DFT results

We ran PBEsol on Hf2IrNi3 (R-3m, #166) and found that its formation energy per atom is -0.61 eV per atom.